Simulation summary

PBEsol predicts that K4ZnP2 (C2221) (+3% biaxial strain in the (001) plane) has a total energy per atom referenced to zero strain of 5.363 meV atom⁻¹ and a mean in-plane stress (negative in compression) of 1.129 GPa.
PBEsol gives Cd₃In₂SnO₈ (cadmium indium tin oxide) (Cm) (+1.6% biaxial (010) strain at constant perpendicular cell length) a total energy per atom referenced to zero strain of 5.091 meV atom⁻¹ and a mean in-plane stress (negative in compression) of 3.655 GPa.